Formula; Case; Method; Remark; Result
amorphous Ta2O5; Hf on Ta's site; hybrid DFT (HSE06); "this method missed its lab check; a learned potential made the glass"; 1σ site-to-site variation in the vertical trap level above EV, charge state change 0 to -1 0.33 eV
melt-quenched amorphous La40O60; Rh-for-La substitution; hybrid DFT (HSE06); "this method missed its lab check; a learned potential made the glass"; "1σ site-to-site variation in the vertical trap level above EV, charge state change +1 to 0 0.35 eV; 1σ site-to-site variation in the vertical trap level above EV, charge state change 0 to +1 0.26 eV; 1σ site-to-site variation in the vertical trap level above EV, charge state change 0 to -1 0.41 eV; 1σ site-to-site variation in the vertical trap level above EV, charge state change -1 to 0 0.20 eV; 1σ site-to-site variation in the vertical trap level above EV, charge state change -1 to -2 0.29 eV; 1σ site-to-site variation in the vertical trap level above EV, charge state change -2 to -1 0.24 eV"
melt-quenched amorphous Zr18.18Al18.18O63.64; Mg-for-Al substitution; hybrid DFT (HSE06); "this method missed its lab check; a learned potential made the glass"; 1σ site-to-site variation in the vertical trap level above EV, charge state change 0 to -1 0.24 eV
melt-quenched amorphous Si33.33O66.67; Ba-for-Si substitution; hybrid DFT (HSE06); "this method missed its lab check; a learned potential made the glass; HSE06 spreads holes too much in silica"; "1σ site-to-site variation in the vertical trap level above EV, charge state change -1 to 0 0.24 eV; 1σ site-to-site variation in the vertical trap level above EV, charge state change -1 to -2 0.56 eV; 1σ site-to-site variation in the vertical trap level above EV, charge state change -2 to -1 0.06 eV"
melt-quenched amorphous Y40O60; W-for-Y substitution; hybrid DFT (HSE06); "this method missed its lab check; a learned potential made the glass"; "1σ site-to-site variation in the vertical trap level above EV, charge state change +3 to +2 0.31 eV; 1σ site-to-site variation in the vertical trap level above EV, charge state change +2 to +3 0.21 eV; 1σ site-to-site variation in the vertical trap level above EV, charge state change +2 to +1 0.26 eV; 1σ site-to-site variation in the vertical trap level above EV, charge state change +1 to +2 0.30 eV; 1σ site-to-site variation in the vertical trap level above EV, charge state change 0 to +1 0.20 eV; 1σ site-to-site variation in the vertical trap level above EV, charge state change 0 to -1 0.30 eV"
indium-gallium-zinc-oxygen glass (14.3 at.% In, 14.3 at.% Ga, 14.3 at.% Zn and 57.1 at.% O); S substitutional on O; hybrid DFT (HSE06); "this method missed its lab check; a learned potential made the glass"; 1σ site-to-site variation in the vertical trap level above EV, charge state change +1 to 0 0.19 eV
melt-quenched amorphous Hf18.18Si18.18N18.18O45.45; Ag-for-Si substitution; hybrid DFT (HSE06); "this method missed its lab check in oxides; a learned potential made the glass; only 2 of 6 sites gave a value"; 1σ site-to-site variation in the vertical trap level above EV, charge state change -1 to 0 0.13 eV
melt-quenched amorphous Zr33.33O66.67; Pt-for-Zr substitution; hybrid DFT (HSE06); "this method missed its lab check; a learned potential made the glass; often inside a band"; 1σ site-to-site variation in the vertical trap level above EV, charge state change -3 to -4 0.34 eV
melt-quenched amorphous In40O60; Y-for-In substitution; hybrid DFT (HSE06); "this method missed its lab check; a learned potential made the glass; only 3 of 6 sites gave a value"; 1σ site-to-site variation in the vertical trap level above EV, charge state change +1 to 0 0.03 eV
melt-quenched amorphous Ge33.33O66.67; W-for-Ge substitution; hybrid DFT (HSE06); "this method missed its lab check; a learned potential made the glass"; "1σ site-to-site variation in the vertical trap level above EV, charge state change +2 to +1 0.17 eV; 1σ site-to-site variation in the vertical trap level above EV, charge state change +1 to +2 0.26 eV; 1σ site-to-site variation in the vertical trap level above EV, charge state change 0 to +1 0.32 eV; 1σ site-to-site variation in the vertical trap level above EV, charge state change -1 to 0 0.45 eV"
melt-quenched amorphous Sn33.33O66.67; interstitial Cl atom; hybrid DFT (HSE06); "this method missed its lab check; a learned potential made the glass; only 3 of 6 sites gave a value; often inside a band"; 1σ site-to-site variation in the vertical trap level above EV, charge state change 0 to -1 0.11 eV
amorphous ZnSnO3; interstitial C; hybrid DFT (HSE06); "this method missed its lab check; a learned potential made the glass; only 3 of 6 sites gave a value; often inside a band"; 1σ site-to-site variation in the vertical trap level above EV, charge state change +2 to +3 0.23 eV